{"compound": "AlGa3S2Te4", "space_group": "P1", "method": "HSE06", "remark": "doubtful: it includes the strain energy of another functional's geometry", "mixing enthalpy with respect to Imm2 Ga2STe2 and Imm2 Al2STe2 [meV per atom]": 1.054}